Computed values

## AgIr7 in P4/mmm, (110) plane strained biaxially by -1.5%
BLYP results
computed bandgap energy: 0.0 eV